Computed values

| Compound | Symmetry | Functional | Principal EFG component Vzz at the Ta site [×10²¹ V/m²] | Quadrupole asymmetry parameter for tantalum | Magnitude of e²qQ/h at the Ta site [MHz] | Highest ν_NQR(Ta) [MHz] | Principal EFG component Vzz at the Fe site [×10²¹ V/m²] | Quadrupole asymmetry parameter for iron |
|---|---|---|---|---|---|---|---|---|
| Ta₂Fe₃Ir | P6₃/mmc, #194 | r2SCAN | 5.82 | 0.00 | 446 | 95.7 | 3.65 | 0.60 |